First-principles data

HSE06 on r2SCAN geometries gives an In atom (bonded to 6 O; 3.82 Å from the defect) at interstitial H (charge -1; as a hydroxyl; nearest metals Zn at 2.5 Å, Ga at 2.5 Å, In at 2.7 Å, In at 2.8 Å and Ga at 3.0 Å) in amorphous multicomponent oxide with In, Ga and Zn cations in a mole ratio of 3:2:1 (remark: such values missed their lab check, which had only other elements; a learned potential made the glass; metals trap two of the electrons, and in HSE06 such forms are almost never as stable as charge +1) a ¹¹⁵In nuclear quadrupole coupling constant (C_Q) of 183 MHz.

ωB97X-D3(BJ) gives gaseous Sb(CF3)3⁺ (doublet, cation of: tris(trifluoromethyl)antimony) a Hirshfeld charge of the antimony atom of 0.61 e, a Hirshfeld charge on each trifluoromethyl ligand of 0.13 e, an unpaired spin population on antimony from Hirshfeld analysis of 0.65 and a Hirshfeld spin population on each trifluoromethyl ligand of 0.12.

CCSD(T)//ωB97X-D3(BJ) predicts that the gas-phase dissociative ionization e⁻ + SiH3(NCO) → SiH2(NCO) + H⁺ + 2 e⁻ (remark: not checked against measurements) has a thermochemical threshold E$_{th}$(0 K) of 17.53 eV.

r2SCAN gives an O atom (neighbours Ga at 1.88 Å (which has 4 O), Zn at 2.06 Å (4 O), In at 2.11 Å (5 O); 2.51 Å from the defect) at an O vacancy holding two H (charge +1; as two H on metals; the missing O was bonded to 1 Ga and 2 Zn; nearest metals Ga at 1.9 Å, Zn at 2.0 Å, Zn at 2.2 Å, Zn at 3.2 Å and Ga at 3.3 Å) in amorphous In-Ga-Zn oxide (In:Ga:Zn = 1:1:2) (remark: a learned potential made the glass; the structure isn't a minimum in HSE06; this form is never the stable one in HSE06) an A$_{iso}$(¹⁷O) of -9.7 MHz, a ¹⁷O hyperfine principal value (smallest in magnitude) of 4.0 MHz, a principal ¹⁷O hyperfine coupling constant of intermediate magnitude of 4.3 MHz and a ¹⁷O hyperfine principal value (largest in magnitude) of -37.4 MHz.